[DFT (r2SCAN)] lanthanum yttrium oxide (LaYO₃) (No. 74): ΔEf = -3.72 eV/atom
[r²SCAN+rVV10] CuAlP₂Se₆ (No. 146): ΔEf = -0.36 eV/atom